a-Se-Ge-As-Te (25 at.% Ge, 17 at.% As and 14 at.% Te, balance Se) / r²SCAN+rVV10 (remark: a learned potential made the glass; this method failed its lab check; its conductivities tend to be low) / κAF(600 K): 0.146 W m⁻¹ K⁻¹
amorphous lanthanum hafnium oxide (La₀.₉₂Hf₀.₀₈O₁.₅₄) / r²SCAN+rVV10 (remark: a learned potential made the glass; this method failed its lab check; its conductivities tend to be low) / κAF(600 K): 0.803 W m⁻¹ K⁻¹
a-SiCaON (22.5 at.% Si, 21.6 at.% Ca, 34.1 at.% O and 21.8 at.% N) / r²SCAN+rVV10 (remark: a learned potential made the glass; this method failed its lab check; its conductivities tend to be low) / κAF(600 K): 1.06 W m⁻¹ K⁻¹
a-Te-Ge-S-Sb (25 at.% Ge, 17 at.% S and 5 at.% Sb, balance Te) / r²SCAN+rVV10 (remark: a learned potential made the glass; this method failed its lab check; its conductivities tend to be low) / κAF(100 K): 0.118 W m⁻¹ K⁻¹ / κAF(150 K): 0.123 W m⁻¹ K⁻¹ / κAF(200 K): 0.125 W m⁻¹ K⁻¹ / κAF(250 K): 0.126 W m⁻¹ K⁻¹ / κAF(400 K): 0.127 W m⁻¹ K⁻¹ / κAF(500 K): 0.127 W m⁻¹ K⁻¹
amorphous aluminum silicon tellurium oxide (Al/(Al+Si+Te) = 0.21, Si/(Al+Si+Te) = 0.1) / r²SCAN+rVV10 (remark: a learned potential made the glass; this method failed its lab check; its conductivities tend to be low) / κAF(100 K): 0.311 W m⁻¹ K⁻¹ / κAF(150 K): 0.404 W m⁻¹ K⁻¹ / κAF(200 K): 0.467 W m⁻¹ K⁻¹ / κAF(250 K): 0.512 W m⁻¹ K⁻¹ / κAF(400 K): 0.587 W m⁻¹ K⁻¹ / κAF(500 K): 0.611 W m⁻¹ K⁻¹
a-ZrLaON (34.2 at.% Zr, 3.8 at.% La, 37.8 at.% O and 24.2 at.% N) / r²SCAN+rVV10 (remark: a learned potential made the glass; this method failed its lab check; its conductivities tend to be low) / κAF(600 K): 1.08 W m⁻¹ K⁻¹
amorphous Ge34As32Te34 / r²SCAN+rVV10 (remark: a learned potential made the glass; this method failed its lab check; its conductivities tend to be low) / κAF(600 K): 0.158 W m⁻¹ K⁻¹
a-SiSe₉ / r²SCAN+rVV10 (remark: a learned potential made the glass; this method failed its lab check; its conductivities tend to be low) / κAF(100 K): 0.114 W m⁻¹ K⁻¹ / κAF(150 K): 0.120 W m⁻¹ K⁻¹ / κAF(200 K): 0.122 W m⁻¹ K⁻¹ / κAF(250 K): 0.124 W m⁻¹ K⁻¹ / κAF(400 K): 0.125 W m⁻¹ K⁻¹ / κAF(500 K): 0.125 W m⁻¹ K⁻¹
a-Te-As (17 at.% As, balance Te) / r²SCAN+rVV10 (remark: a learned potential made the glass; this method failed its lab check; its conductivities tend to be low) / κAF(100 K): 0.125 W m⁻¹ K⁻¹ / κAF(150 K): 0.129 W m⁻¹ K⁻¹ / κAF(200 K): 0.131 W m⁻¹ K⁻¹ / κAF(250 K): 0.131 W m⁻¹ K⁻¹ / κAF(400 K): 0.132 W m⁻¹ K⁻¹ / κAF(500 K): 0.132 W m⁻¹ K⁻¹
amorphous Hf82Sc18 oxide / r²SCAN+rVV10 (remark: a learned potential made the glass; this method failed its lab check; its conductivities tend to be low) / κAF(600 K): 0.989 W m⁻¹ K⁻¹
amorphous hafnium zirconium lanthanum yttrium oxide (Zr/(Hf+Zr+La+Y) = 0.2, La/(Hf+Zr+La+Y) = 0.19, Y/(Hf+Zr+La+Y) = 0.05) / r²SCAN+rVV10 (remark: a learned potential made the glass; this method failed its lab check; its conductivities tend to be low) / κAF(600 K): 0.972 W m⁻¹ K⁻¹
a-ITO (In:Sn = 55:45) / r²SCAN+rVV10 (remark: a learned potential made the glass; this method failed its lab check; its conductivities tend to be low) / κAF(600 K): 0.899 W m⁻¹ K⁻¹
amorphous tungsten lead tellurium oxide (Te/(W+Pb+Te) = 0.38, Pb/(W+Pb+Te) = 0.22) / r²SCAN+rVV10 (remark: a learned potential made the glass; this method failed its lab check; its conductivities tend to be low) / κAF(100 K): 0.252 W m⁻¹ K⁻¹ / κAF(150 K): 0.316 W m⁻¹ K⁻¹ / κAF(200 K): 0.360 W m⁻¹ K⁻¹ / κAF(250 K): 0.393 W m⁻¹ K⁻¹ / κAF(400 K): 0.451 W m⁻¹ K⁻¹ / κAF(500 K): 0.471 W m⁻¹ K⁻¹
a-Se-Ge-Te-Sb (30 at.% Ge, 18 at.% Te and 15 at.% Sb, balance Se) / r²SCAN+rVV10 (remark: a learned potential made the glass; this method failed its lab check; its conductivities tend to be low) / κAF(600 K): 0.164 W m⁻¹ K⁻¹
amorphous tantalum titanium bismuth oxide (Ti/(Ta+Ti+Bi) = 0.4, Bi/(Ta+Ti+Bi) = 0.1) / r²SCAN+rVV10 (remark: a learned potential made the glass; this method failed its lab check; its conductivities tend to be low) / κAF(100 K): 0.364 W m⁻¹ K⁻¹ / κAF(150 K): 0.510 W m⁻¹ K⁻¹ / κAF(200 K): 0.620 W m⁻¹ K⁻¹ / κAF(250 K): 0.701 W m⁻¹ K⁻¹ / κAF(400 K): 0.838 W m⁻¹ K⁻¹ / κAF(500 K): 0.884 W m⁻¹ K⁻¹
amorphous aluminum zirconium lutetium oxide (Zr/(Al+Zr+Lu) = 0.29, Lu/(Al+Zr+Lu) = 0.11) / r²SCAN+rVV10 (remark: a learned potential made the glass; this method failed its lab check; its conductivities tend to be low) / κAF(600 K): 1.28 W m⁻¹ K⁻¹
amorphous C46Si46H8 at 2.660 g/cm³ / r²SCAN+rVV10 (remark: a learned potential made the glass; this method failed its lab check; its conductivities tend to be low) / κAF(100 K): 0.523 W m⁻¹ K⁻¹ / κAF(150 K): 0.840 W m⁻¹ K⁻¹ / κAF(200 K): 1.07 W m⁻¹ K⁻¹ / κAF(250 K): 1.22 W m⁻¹ K⁻¹ / κAF(400 K): 1.46 W m⁻¹ K⁻¹ / κAF(500 K): 1.54 W m⁻¹ K⁻¹
amorphous titanium niobium bismuth oxide (Nb/(Ti+Nb+Bi) = 0.19, Bi/(Ti+Nb+Bi) = 0.12) / r²SCAN+rVV10 (remark: a learned potential made the glass; this method failed its lab check; its conductivities tend to be low) / κAF(100 K): 0.446 W m⁻¹ K⁻¹ / κAF(150 K): 0.654 W m⁻¹ K⁻¹ / κAF(200 K): 0.807 W m⁻¹ K⁻¹ / κAF(250 K): 0.917 W m⁻¹ K⁻¹ / κAF(400 K): 1.10 W m⁻¹ K⁻¹ / κAF(500 K): 1.15 W m⁻¹ K⁻¹
a-SiMgON (26.1 at.% Si, 15.3 at.% Mg, 41 at.% O and 17.6 at.% N) / r²SCAN+rVV10 (remark: a learned potential made the glass; this method failed its lab check; its conductivities tend to be low) / κAF(100 K): 0.483 W m⁻¹ K⁻¹ / κAF(150 K): 0.725 W m⁻¹ K⁻¹ / κAF(200 K): 0.897 W m⁻¹ K⁻¹ / κAF(250 K): 1.02 W m⁻¹ K⁻¹ / κAF(400 K): 1.23 W m⁻¹ K⁻¹ / κAF(500 K): 1.30 W m⁻¹ K⁻¹
an amorphous solid of 64.5% SiO2, 35.5% Na2O by moles / r²SCAN+rVV10 (remark: a learned potential made the glass; the cells have voids; this method failed its lab check; its conductivities tend to be low) / κAF(100 K): 0.412 W m⁻¹ K⁻¹ / κAF(150 K): 0.530 W m⁻¹ K⁻¹ / κAF(200 K): 0.604 W m⁻¹ K⁻¹ / κAF(250 K): 0.653 W m⁻¹ K⁻¹ / κAF(400 K): 0.739 W m⁻¹ K⁻¹ / κAF(500 K): 0.769 W m⁻¹ K⁻¹
a-AlSiON (22 at.% Al, 18 at.% Si, 42 at.% O and 18 at.% N) / r²SCAN+rVV10 (remark: a learned potential made the glass; this method failed its lab check; its conductivities tend to be low) / κAF(600 K): 1.57 W m⁻¹ K⁻¹
amorphous hafnium titanium lanthanum oxide (Ti/(Hf+Ti+La) = 0.19, La/(Hf+Ti+La) = 0.16) / r²SCAN+rVV10 (remark: a learned potential made the glass; this method failed its lab check; its conductivities tend to be low) / κAF(600 K): 0.949 W m⁻¹ K⁻¹
a-B-N (22 at.% N, balance B, ρ = 2.094 g/cm³) / r²SCAN+rVV10 (remark: a learned potential made the glass; the alloy has partly unmixed; this method failed its lab check; its conductivities tend to be low) / κAF(100 K): 0.404 W m⁻¹ K⁻¹ / κAF(150 K): 0.698 W m⁻¹ K⁻¹ / κAF(200 K): 0.969 W m⁻¹ K⁻¹ / κAF(250 K): 1.20 W m⁻¹ K⁻¹ / κAF(400 K): 1.64 W m⁻¹ K⁻¹ / κAF(500 K): 1.80 W m⁻¹ K⁻¹
amorphous Sb31Te69 / r²SCAN+rVV10 (remark: a learned potential made the glass; this method failed its lab check; its conductivities tend to be low) / κAF(600 K): 0.163 W m⁻¹ K⁻¹
amorphous aluminum phosphorus silicon oxide (P/(Al+P+Si) = 0.3, Si/(Al+P+Si) = 0.07) / r²SCAN+rVV10 (remark: a learned potential made the glass; this method failed its lab check; its conductivities tend to be low) / κAF(100 K): 0.452 W m⁻¹ K⁻¹ / κAF(150 K): 0.667 W m⁻¹ K⁻¹ / κAF(200 K): 0.826 W m⁻¹ K⁻¹ / κAF(250 K): 0.942 W m⁻¹ K⁻¹ / κAF(400 K): 1.14 W m⁻¹ K⁻¹ / κAF(500 K): 1.21 W m⁻¹ K⁻¹
a-Te-S-Sn (17 at.% S and 9 at.% Sn, balance Te) / r²SCAN+rVV10 (remark: a learned potential made the glass; this method failed its lab check; its conductivities tend to be low) / κAF(100 K): 0.128 W m⁻¹ K⁻¹ / κAF(150 K): 0.133 W m⁻¹ K⁻¹ / κAF(200 K): 0.134 W m⁻¹ K⁻¹ / κAF(250 K): 0.135 W m⁻¹ K⁻¹ / κAF(400 K): 0.136 W m⁻¹ K⁻¹ / κAF(500 K): 0.137 W m⁻¹ K⁻¹
amorphous silicon aluminum oxide (Al/(Si+Al) = 0.37) / r²SCAN+rVV10 (remark: a learned potential made the glass; this method failed its lab check; its conductivities tend to be low) / κAF(600 K): 1.13 W m⁻¹ K⁻¹
a-Te-S-Se-Ge (25 at.% S, 25 at.% Se and 14 at.% Ge, balance Te) / r²SCAN+rVV10 (remark: a learned potential made the glass; this method failed its lab check; its conductivities tend to be low) / κAF(600 K): 0.133 W m⁻¹ K⁻¹
amorphous La36Si34Al30 oxynitride with 15% N / r²SCAN+rVV10 (remark: a learned potential made the glass; this method failed its lab check; its conductivities tend to be low) / κAF(100 K): 0.370 W m⁻¹ K⁻¹ / κAF(150 K): 0.509 W m⁻¹ K⁻¹ / κAF(200 K): 0.607 W m⁻¹ K⁻¹ / κAF(250 K): 0.677 W m⁻¹ K⁻¹ / κAF(400 K): 0.794 W m⁻¹ K⁻¹ / κAF(500 K): 0.833 W m⁻¹ K⁻¹
a-SiLaAlON (27.8 at.% Si, 7.9 at.% La, 5.8 at.% Al, 23.4 at.% O and 35.1 at.% N) / r²SCAN+rVV10 (remark: a learned potential made the glass; this method failed its lab check; its conductivities tend to be low) / κAF(100 K): 0.378 W m⁻¹ K⁻¹ / κAF(150 K): 0.583 W m⁻¹ K⁻¹ / κAF(200 K): 0.738 W m⁻¹ K⁻¹ / κAF(250 K): 0.853 W m⁻¹ K⁻¹ / κAF(400 K): 1.06 W m⁻¹ K⁻¹ / κAF(500 K): 1.12 W m⁻¹ K⁻¹
amorphous hafnium gallium zirconium oxide (Ga/(Hf+Ga+Zr) = 0.27, Zr/(Hf+Ga+Zr) = 0.06) / r²SCAN+rVV10 (remark: a learned potential made the glass; this method failed its lab check; its conductivities tend to be low) / κAF(100 K): 0.409 W m⁻¹ K⁻¹ / κAF(150 K): 0.564 W m⁻¹ K⁻¹ / κAF(200 K): 0.683 W m⁻¹ K⁻¹ / κAF(250 K): 0.769 W m⁻¹ K⁻¹ / κAF(400 K): 0.911 W m⁻¹ K⁻¹ / κAF(500 K): 0.955 W m⁻¹ K⁻¹
a-ZrAlHfYON (19.1 at.% Zr, 12.6 at.% Al, 4.5 at.% Hf, 4.5 at.% Y, 32.7 at.% O and 26.7 at.% N) / r²SCAN+rVV10 (remark: a learned potential made the glass; this method failed its lab check; its conductivities tend to be low) / κAF(600 K): 1.10 W m⁻¹ K⁻¹